Computed values

[PBE] HZO (HfZrO4) (Pmmn, No. 59), (010) slab, t_film = 7.2 Å: surface energy γ = 0.91 J/m^2
[LDA] SnPtS4 (C2/m, No. 12), two-dimensional crystal, 1 layer thick: energy of cleavage = 0.27 J/m^2
[AM05] GaAlB2N4 (Cm, No. 8): calculated largest Eg near the Fermi energy = 3.908 eV, calculated energy gap between occupied and unoccupied states = 3.908 eV
[r2SCAN] InGaAlAs3 (Imm2, No. 44), V_{Al}^0, 30-atom host supercell: calculated largest Eg near the Fermi energy = 0.822 eV, calculated energy gap between occupied and unoccupied states = 0.000 eV